Crystal & Symmetry & System & Functional & Remark & Result \\
\hline
lone rhodium adatom at a B step on Rh(111) whose edge has antimony in every second site & - & - & DFT (PBEsol) & the adatom is metastable, as it's lower once it enters or rearranges the surface; the added element's arrangement is assumed & E$_{step}$ − E$_{terrace}$ (adatom at the lower step edge) -0.910 eV \\
hexagonal Ga1 N1 & P6$_{3}$mc & Sn_Ga at an a-type edge threading dislocation, Burgers vector 1/3⟨11-20⟩, line along [0001], glide plane (1-100), core structure: 5/7 ring, one defect per 10.4 Å of line & HSE06 on r2SCAN geometries & the same calculation in r2SCAN missed its lab check in Si & E$_{b}$ to the dislocation (q = +1, E$_{b}$ > 0 attractive) 0.56 eV \\
hydrolytic scission by liquid water of the silicon–oxygen bond in Si(OH)$_{3}$-OPO(OH)$_{2}$ (a cluster representing phosphorus-doped silica glass) & - & pure water, 3 explicit water molecules added, via the associative pathway & PBE0-D3(BJ)/SMD//B3LYP-D4 & this method missed its lab check; the change with temperature is unreliable & log10 of the pseudo-first-order Eyring rate constant per bond in s⁻¹ at 80 °C in pure water 5.4; log10 of the pseudo-first-order Eyring rate constant per bond in s⁻¹ at 160 °C in pure water 6.7 \\
shorted capacitor with tetragonal (P42/nmc) ZrO$_{2}$(100) meeting the terminal Si plane of CoSi$_{2}$(001) at both interfaces & - & 8 cation planes thick, clamped to the polar phase's lattice, pseudocubic indices, fourfold axis in the plane along the polar phase's long axis, fluorite-type CoSi2 strained to fit the film, abrupt single-domain model & TASK on r2SCAN+rVV10 geometries & not checked against measurements; the film's middle turned polar & through-thickness electric field in the film (absolute value) 0.1 MV/cm \\
β-Si$_{3}$N$_{4}$(0001) with 6.0 surface NH$_{2}$ and 6.0 surface NH species per square nanometre & - & reaction Hf-N-H* + TaCl5 → Hf-N-TaCl4* + HCl (next cycle's ligand exchange; following N-H* + HfCl4 → N-HfCl3* + HCl and then N-HfCl3* + NH3 → N-HfCl2(NH2)* + HCl and then N-HfCl2(NH2)* + NH3 → N-HfCl(NH2)2* + HCl and then N-HfCl(NH2)2* + NH3 → N-Hf(NH2)3* + HCl; the grafted Hf is bonded to one N and two NH2 of the surface), surface cell area 1.50 nm² & ωB97M-V//r2SCAN+rVV10 & not checked against measurements & E$_{rxn}$ (separated products vs. separated reactants) -1.11 eV; energy of the separated products relative to the separated reactants, at the best site found -1.64 eV; pre-desorption reaction energy, from separated reactants to adsorbed products -2.77 eV; desorption energy E$_{des}$ (gaseous product) 1.66 eV \\
T2-phase Ta$_{5}$GeB$_{2}$ & - & r2SCAN-optimized geometry & r2SCAN meta-GGA & - & mean Fermi velocity v$_{F}$ 5.02 ×10⁵ m/s \\
gaseous SnH3(NiPr2) & - & name: (diisopropylamido)trihydridotin & binary-encounter-Bethe (BEB) theory on Hartree-Fock orbitals with an ωB97M-V threshold & not checked against measurements & total electron ionization (EI) cross-section maximum 23.0 Å²; E(σ$_{max}$) for electron-impact ionization 72 eV \\
alpha-Al2O3 & R-3c & F on O's site next to interstitial H, in its lowest form at each charge & HSE06 hybrid DFT & not checked against measurements & formation energy relative to the unstrained crystal at -1.5% hydrostatic volume strain, defect charge 0 131 meV; formation energy relative to the unstrained crystal at +1.5% hydrostatic volume strain, defect charge 0 -132 meV; strain-induced shift in formation energy for the lowest-energy defect orientation, uniaxial stress along [100], -1% strain, q = 0 17 meV; strain-induced shift in formation energy for the lowest-energy defect orientation, uniaxial stress along [100], +1% strain, q = 0 -107 meV \\
Si$_{0.5}$Ge$_{0.5}$(100)-(2×1) with one H per dimer atom & - & etch step (*Ge)2Ge(OH)2 + H2O(g) + H2O(g) → (*Ge)Ge(OH)3 + *GeH + H2O(g) (H2O breaking the Ge-Ge back bond, with a second H2O as the proton's relay; once the site has reacted with 1 H2O), surface unit cell of 1.22 nm² & r2SCAN+rVV10 & one random arrangement of the alloy & lower bound on the imaginary frequency of the transition state 840 cm-1 \\
TiH$_{3}$ + H⁺ + 2e⁻ channel in the electron ionization of gas-phase TiH$_{4}$ & - & - & r2SCAN-D4//ωB97X-D3(BJ) & not checked against measurements & 0 K thermochemical limit for the reaction 16.04 eV \\
anatase TiO$_{2}$ & I4$_{1}$/amd & substitutional nitrogen impurity at the oxygen site adjacent to hydrogen at an interstitial site, charge +1, spin 1/2, about Cs symmetry, nucleus: Ti with 5 O at 1.87 to 1.99 Å and 1 N at 2.07 Å, 2.07 Å from the atom with the most spin, mean of 2 alike & PBEsol on HSE06 geometries & this charge is never the stable one & isotropic hyperfine parameter a for ⁴⁷Ti 1.83 MHz; dipolar hyperfine constant T for ⁴⁷Ti (A∥ = a$_{iso}$ + 2T) 0.18 MHz; C$_{Q}$(⁴⁷Ti) -19.6 MHz; local spin population from Voronoi analysis -0.020 electrons \\
the gas-phase dissociative ionization e⁻ + GeMe3(OAc) → GeMe2(OAc)⁺ + CH3 + 2 e⁻ & - & - & ωB97M-V//ωB97X-D3(BJ) & not checked against measurements & 0 K thermochemical limit for the reaction 9.12 eV \\